DFT results

crystal, method, remark, result
decomposition of surface-bound CH₃CH₂OH to surface-bound CH₃CHOH and hydrogen adatom on Mo(110), harmonic transition-state theory on rev-vdW-DF2, this method missed its lab check on barriers, "log10 of the forward rate constant in s⁻¹ (200 °C) 7.1; log10 of the forward rate constant in s⁻¹ (300 °C) 8.1; log10 of the forward rate constant in s⁻¹ (400 °C) 8.8; log10 of the backward rate constant in s⁻¹ (300 °C, per site at unit coverages) 3.3; log10 of the reaction probability per collision from the gas (300 °C) -1.0"
Ru(C₂H₅)(CO)₂* fragmentation step giving Ru(C₂H₅)(CO)* + CO* on an Ru(0001) slab, harmonic transition-state theory on RPBE//rev-vdW-DF2, -, "log10 of the forward rate constant in s⁻¹ (200 °C) 9.4; log10 of the forward rate constant in s⁻¹ (300 °C) 9.9; log10 of the forward rate constant in s⁻¹ (400 °C) 10.3; log10 of the backward rate constant in s⁻¹ (300 °C, per site at unit coverages) 8.7"